Computed values

SnZrO3 (R3m), +1% biaxial strain in (0001), no Poisson relaxation by PET-MAD-S 1.6+D3(BJ) (machine-learned potential) -> energy relative to the unstrained cell 3.178 meV/atom, mean in-plane stress, positive in tension 3.435 GPa